{"compound": "Cl3 Ho2 O1", "space_group": "C2/m", "method": "a search for surface states (r2SCAN+rVV10)", "remark": "4f levels left out", "theoretical extent of unoccupied surface states into the band gap [eV]": 0.00, "theoretical energy by which filled surface states extend into the bandgap [eV]": 0.01, "theoretical energy range of the band gap covered by surface states [eV]": 0.01}